{"formula": "monoclinic ThTi2O6", "sg": "C2/m", "xc": "GGA-PBEsol", "directionally averaged hole effective mass (harmonic mean) [mₑ]": 1.263}